DFT results

Crystal & Symmetry & System & Theory & Result \\
\hline
monoclinic ordered Sr$_{4.5}$Ca$_{0.5}$Si$_{3}$ & C2/m, #12 & Ba replacing Sr (4-fold site), 1 of 18 replaced & DFT-PBEsol & ΔE$_{sub}$ 0.2 eV \\
orthorhombic magnesium orthovanadate & Cmce, #64 & Ti replacing vanadium, 1 of 4 replaced & DFT-r2SCAN & net magnetic moment of the simulation cell (spin only) 1 μB; maximum local spin moment 0.314 μB \\